First-principles data

At the r2SCAN+rVV10 level, PtYb$_{5}$Se$_{4}$ (#87) shows a density of 9.44 g/cm³, an energy above competing phases of 92 meV/atom and a cohesive energy of 4.80 eV/atom. According to r²SCAN, Sr4Pb3Cu2S8 (C2/m) has a density of 5.29 g/cm³, an energy above competing phases of 31 meV/atom and a cohesive energy of 4.17 eV/atom. According to r2SCAN+rVV10, Sn$_{8}$In$_{3}$Rh$_{9}$K$_{3}$ (#166) has a density of 7.24 g/cm³, an energy above competing phases of 63 meV/atom, a cohesive energy of 4.36 eV/atom and a states at Fermi level of 0.70 per eV per atom. According to r²SCAN, Na2ZrO3 (Fddd) has a density of 4.17 g/cm³, an energy above competing phases of -109 meV/atom and a cohesive energy of 5.53 eV/atom. When Na2ZrO3 (hexagonal) is measured, the density is 4 g/cm³. According to PBEsol, PbSr$_{2}$O$_{4}$ (#55) has a density of 6.85 g/cm³ and an energy above competing phases of -45 meV/atom. At the r²SCAN level, KAs3O6 (Pa-3) (no spin) shows a density of 4.46 g/cm³ and a cohesive energy of 3.97 eV/atom. According to r2SCAN+rVV10, SO$_{2}$F$_{2}$ (#42) has a density of 2.48 g/cm³, an energy above competing phases of -81 meV/atom and a cohesive energy of 3.78 eV/atom. At the r²SCAN level, Ir$_{15}$Os$_{4}$Mo$_{5}$ (#164) shows a density of 19.92 g/cm³, an energy above competing phases of 13 meV/atom, a cohesive energy of 7.27 eV/atom and a states at Fermi level of 0.56 per eV per atom. According to r²SCAN, Gd8Lu4Al17Si3O45N3 (P1) has a density of 6.24 g/cm³, an energy above competing phases of 27 meV/atom and a cohesive energy of 6.70 eV/atom. At the r2SCAN+rVV10 level, AlCaGeN$_{3}$ (#4) shows a density of 4.04 g/cm³, an energy above competing phases of -9 meV/atom and a cohesive energy of 5.22 eV/atom. At the r²SCAN level, Ni$_{2}$Fe$_{5}$Nb$_{4}$Si (#12) shows a density of 8.28 g/cm³, an energy above competing phases of 46 meV/atom, a cohesive energy of 5.46 eV/atom and a states at Fermi level of 1.02 per eV per atom. According to r²SCAN, Zn$_{15}$PdP$_{32}$ (#1) has a density of 3.67 g/cm³, an energy above competing phases of 31 meV/atom and a cohesive energy of 3.12 eV/atom. According to r2SCAN+rVV10, Na$_{2}$GeSe$_{3}$ (#14) has a density of 3.80 g/cm³, an energy above competing phases of -7 meV/atom and a cohesive energy of 3.30 eV/atom. Experiment gives Na2GeSe3 (monoclinic, second modification) a density of 3.72 g/cm³ (calculated from lattice parameters, X-ray). At the r²SCAN level, Mn2Co2NiSb2 (Pmn21) shows a density of 8.46 g/cm³, a cohesive energy of 3.89 eV/atom and a states at Fermi level of 0.228 per eV per atom. According to r²SCAN, Al$_{4}$O$_{3}$N$_{2}$ (#9) has a density of 2.98 g/cm³ and a cohesive energy of 6.05 eV/atom. According to r²SCAN, SnIn$_{2}$S$_{4}$ (#62) has a density of 5.05 g/cm³ and a cohesive energy of 3.50 eV/atom. In experiments on In11Sn5.5S22 (alloy), the density is 4.99 g/cm³ (single crystal, monoclinic, a = 1563.6 pm cell, X-ray). According to r2SCAN+rVV10, Sn$_{2}$Ca$_{3}$As$_{2}$Se$_{2}$ (#166) has a density of 4.65 g/cm³, an energy above competing phases of 19 meV/atom and a cohesive energy of 4.16 eV/atom. According to r²SCAN, CaBePF (R-3m) has a density of 2.73 g/cm³, an energy above competing phases of 31 meV/atom and a cohesive energy of 4.64 eV/atom. At the r²SCAN level, Sc5Hf6N12 (C2/m) shows a density of 8.84 g/cm³, an energy above competing phases of 27 meV/atom, a cohesive energy of 7.07 eV/atom and a states at Fermi level of 0.17 per eV per atom. According to r2SCAN+rVV10, CuNa$_{7}$Si$_{8}$O$_{8}$N$_{8}$ (#1) has a density of 3.15 g/cm³, an energy above competing phases of 52 meV/atom and a cohesive energy of 5.35 eV/atom. According to r²SCAN, TiZnSiO$_{5}$ (#9) has a density of 4.90 g/cm³, an energy above competing phases of 113 meV/atom and a cohesive energy of 5.82 eV/atom. At the PBEsol level, B$_{3}$AsO$_{6}$ (#19) shows a density of 2.25 g/cm³ and an energy above competing phases of 42 meV/atom. At the r²SCAN level, AlYSb (#129) shows a density of 5.24 g/cm³, an energy above competing phases of 301 meV/atom, a cohesive energy of 4.05 eV/atom and a states at Fermi level of 0.37 per eV per atom. According to r²SCAN, Mg$_{2}$SbN$_{3}$ (#15) has a density of 5.53 g/cm³, an energy above competing phases of 36 meV/atom and a cohesive energy of 3.89 eV/atom. At the r2SCAN+rVV10 level, Rh2InAl (P4/mmm) shows a density of 9.81 g/cm³, an energy above competing phases of 26 meV/atom, a cohesive energy of 5.33 eV/atom and a states at Fermi level of 0.30 per eV per atom. According to r²SCAN, NiTaAs$_{2}$ (#194) has a density of 10.28 g/cm³, an energy above competing phases of 23 meV/atom, a cohesive energy of 5.04 eV/atom and a states at Fermi level of 0.43 per eV per atom. At the r²SCAN level, Y$_{4}$Na$_{5}$Si$_{4}$O$_{17}$ (#82) shows a density of 3.92 g/cm³, an energy above competing phases of 17 meV/atom and a cohesive energy of 6.03 eV/atom. At the r²SCAN level, TaPaRb$_{2}$O$_{6}$ (#194) shows a density of 7.07 g/cm³, an energy above competing phases of 18 meV/atom and a cohesive energy of 6.37 eV/atom. At the r²SCAN level, Ru$_{3}$RhTl$_{4}$O$_{14}$ (#53) shows a density of 9.05 g/cm³, an energy above competing phases of -14 meV/atom, a cohesive energy of 4.31 eV/atom and a states at Fermi level of 0.27 per eV per atom. According to r²SCAN, AlFe$_{2}$B$_{2}$ (#65) has a density of 5.89 g/cm³, an energy above competing phases of 7 meV/atom, a cohesive energy of 5.37 eV/atom and a states at Fermi level of 0.13 per eV per atom. According to r²SCAN, SnZnNa$_{2}$O$_{4}$ (#7) has a density of 4.22 g/cm³, an energy above competing phases of 122 meV/atom and a cohesive energy of 4.00 eV/atom. At the r2SCAN+rVV10 level, TiAl$_{3}$Rb$_{3}$O$_{8}$ (#62) shows a density of 3.42 g/cm³, an energy above competing phases of 6 meV/atom and a cohesive energy of 5.72 eV/atom.